Calculated properties

Formula, Functional, Nearest-neighbor Co-Co distance (shortest) [Å], Smallest distance between an cobalt atom and any silicon atom [Å], Nearest-neighbor Si-Si distance (shortest) [Å]
Σ19 (331)[1-10] symmetric tilt grain boundary in fluorite CoSi2, DFT (r2SCAN), 2.71, 2.22, 2.33